Simulation summary

- tetragonal (P42/nmc) phase of HfO$_{2}$ doped with Sb on 18.8% of cation sites, with 4.69% of the O sites vacant for charge compensation, stress-free, one quasi-random Hf26Sb6O61 cell: HSE06 (remark: not checked against measurements; the tetragonal cell is distorted, and is tetragonal only on average) mean optical permittivity 4.64
- glassy InGaZnO$_{4}$, nearest metal to an H on metal at an O vacancy holding one H (charge +1): HSE06 ΔSCF on r²SCAN geometries (remark: not checked against measurements; a learned potential made the glass; without the cell's charged background, about 0.2 eV higher per unit of positive charge; some sites include a lasting rearrangement of the glass) core-level Ga 2p binding-energy shift (relative to its element's mean in the defect-free film, mean over 22 sites where that is Ga) 0.14 eV, core-level Ga 2p binding-energy shift (relative to its element's mean in the defect-free film, lowest of 22 sites where that is Ga) -0.37 eV, core-level Ga 2p binding-energy shift (relative to its element's mean in the defect-free film, highest of 22 sites where that is Ga) 0.59 eV, core-level Ga 2p binding-energy shift (relative to its element's mean in the defect-free film, mean over the 15 sites where it's bonded to 3 O and 1 H) 0.10 eV, core-level Ga 2p binding-energy shift (relative to its element's mean in the defect-free film, mean over the 7 sites where it's bonded to 4 O and 1 H) 0.23 eV
- chlorine-terminated Si(001)-2×1 surface with SB steps in the rebonded configuration, reaction GeH2(g) + Cl* → GeH2Cl* (insertion in a surface bond) at a surface Si atom that is rebonded to a step, 4.73 nm² cell: transition-state theory on rev-vdW-DF2//r²SCAN+rVV10 (remark: not checked against measurements) log10 of the rate of crossing the barrier in s⁻¹ (from the gas at 1 Torr, per free site, 400 °C) 1.1, log10 of the rate of crossing the barrier in s⁻¹ (from the gas at 1 Torr, per free site, 600 °C) 1.3, log10 of the rate of crossing the barrier in s⁻¹ (from the gas at 1 Torr, per free site, 800 °C) 1.6, log10 of the rate of crossing the barrier in s⁻¹ (from the gas at 1 Torr, per free site, 1000 °C) 1.7, log10 of the rate constant of crossing the barrier in s⁻¹ (from the adsorbed state, 400 °C) 4.7, log10 of the rate constant of crossing the barrier in s⁻¹ (from the adsorbed state, 600 °C) 6.7
- orthorhombic Ba2 Na1 O1 in No. 67, r2SCAN structure, axes a < c < b: LAK + Boltzmann transport with a constant relaxation time (remark: the same calculation in r2SCAN missed its lab check on Hall coefficients for a constant mean free path; without dispersion, so weakly bound layers or chains may lie too far apart) ordinary weak-field Hall coefficient at 295 K (negative if electron-like) (field along a) 5.49 ×10⁻¹⁰ m³/C, ordinary weak-field Hall coefficient at 295 K (negative if electron-like) (field along b) -4.54 ×10⁻¹⁰ m³/C, ordinary weak-field Hall coefficient at 295 K (negative if electron-like) (field along c) -6.43 ×10⁻¹⁰ m³/C, ordinary weak-field Hall coefficient at 295 K (negative if electron-like) (averaged over directions) -1.83 ×10⁻¹⁰ m³/C
- amorphous gallium zinc oxide (5:1 Ga:Zn) with one O replaced by F, at an O site originally bonded to Ga at 1.83 Å, Ga at 1.86 Å, Ga at 1.93 Å: HSE06 (remark: a learned potential made the glass; not checked against measurements; one site in one model) reaction energy of filling the O vacancy (negative if favourable) (from ½F2, charge 0 when empty and +1 when filled, Fermi level at the conduction band minimum) -3.39 eV, reaction energy of filling the O vacancy (negative if favourable) (from ½F2, charge +2 when empty and +1 when filled, Fermi level at the conduction band minimum) -5.60 eV
- amorphous Al2O3 with 7.2 OH per nm², methylsilane adsorbed, 1.11 nm² cell, gas at 10 Pa: transition-state theory on r²SCAN+rVV10 (remark: not checked against measurements; includes a surface proton's move; one patch of a glass that a learned potential made; the slab has a lower form) log10 of the equilibrium fractional coverage by the intact molecule, ignoring reactions (250 °C) -7.1
- low quartz (SiO$_{2}$), O–H defect pair ($\mathrm{O_{i}}$–$\mathrm{H_{i}}$), net spin 1 μB at charge 0 and 0 μB at charge -1, in a metastable form at charge -1: HSE06 transition level above valence band (0/-1) 2.96 eV, transition level below conduction band (0/-1) 4.86 eV
- cubic Pt in No. 225, B at an interstitial site, most stable site, B next to 6 Pt, B taken from α-rhombohedral B: r²SCAN+rVV10 on rescaled r²SCAN geometries (remark: the same calculation in r2SCAN missed its lab check on heats of solution; run without spin, though r2SCAN would give the crystal moments) solution energy (without zero-point energy) -0.28 eV
- amorphous phase of In-Ga-Zn-O with 2:1:2 cation stoichiometry, In atom (bonded to 6 O at 2.17 to 2.38 Å), defect-free, quenched sample 1: LAK on r²SCAN geometries (remark: such values missed their lab check, which had only other elements; a learned potential made the glass) quadrupole coupling C_Q of ¹¹⁵In 178 MHz
- elementary step CH$_{3}$CCH* → CH$_{3}$CC* + H* at the Al/Ni-terminated (110) surface of NiAl: r²SCAN+rVV10//rev-vdW-DF2 (remark: the same calculation in rev-vdW-DF2 missed its lab check) activation barrier from the adsorbed reactant 1.31 eV, energy of the transition state relative to the gas-phase reactant -0.98 eV
- clean TiN(100), reaction HfCpCl3 → C5H4Cl3Hf* + H* (by C-H scission, with the H going to the surface's N; HfCpCl3 = trichloro(cyclopentadienyl)hafnium), 1.16 nm² cell, gas at 10 Pa: transition-state theory on rev-vdW-DF2//r²SCAN+rVV10 (remark: this method missed its lab check on sticking probabilities; with estimated vibrations) log10 of the rate constant of the reaction from the adsorbed state in s⁻¹ (250 °C) 3.8
- gas-phase fragmentation of the rearranged MnO$_{3}$⁺ cation to O⁺ and neutral MnO$_{2}$: ωB97M-V//ωB97X-D3(BJ) (remark: not checked against measurements; unsure, as CCSD(T) disagrees; the double hybrid and the other functionals disagree; spin-contaminated) dissociation energy at 0 K 7.10 eV
- CHC* dissociation into CH* and C* on Rh(111) with 4.0 preadsorbed I atoms per nm², 1.01 nm² cell: RPBE//rev-vdW-DF2 (remark: not checked against measurements) reaction energy (each species adsorbed separately) -0.34 eV
- Ru adatom on Ru$_{2}$Al$_{3}$(112) (Os$_{2}$Al$_{3}$-type, Al/Ru-terminated), ideal cut, lowest-energy termination: PBEsol + transition-state theory with r²SCAN vibrations (remark: the same calculation in r2SCAN missed its lab check on pure metals' adatoms; this ideal face wouldn't be stable in equilibrium; uses lower magnetic states in which it wasn't relaxed) log10 of the defect's own diffusion coefficient in cm²/s at 300 °C (along [-110]) -14.5, log10 of the surface mass-transport diffusivity δD in cm³/s at 100 °C (along [-110], stoichiometric crystal) -45.0, log10 of the surface mass-transport diffusivity δD in cm³/s at 300 °C (along [-110], stoichiometric crystal) -32.9, log10 of the surface mass-transport diffusivity δD in cm³/s at 400 °C (along [-110], stoichiometric crystal) -29.6
- Ga dangling bond (backed by three N) with added Cl near the interface of SiO2 on the polar faces of GaN, 0.7 Å into the GaN from interface 1, the Ga face, (0001), of GaN against SiO2: HISS (remark: one site in one model; shallow levels aren't counted; a lower structure may be missing; the passivant also bonds to other atoms; the passivant doesn't stay bonded at the defect; the defect moves or rebonds away from this site) stable charge with the Fermi level at the VBM of GaN 2 e, stable charge with the Fermi level at the CBM of GaN 0.00 e
- formation of MoOCl* and Cl* from MoOCl$_{2}$* on the Mo/N-terminated β-Mo$_{2}$N(001) slab: RPBE//rev-vdW-DF2 (remark: this method puts whole depositions too far uphill) reaction energy (each species adsorbed separately) -0.49 eV